Computed values

| crystal | symmetry | theory | theoretical band gap [eV] |
|---|---|---|---|
| Rb2Cu3CrF12 | C2/m | r2SCAN+U | 0.00 |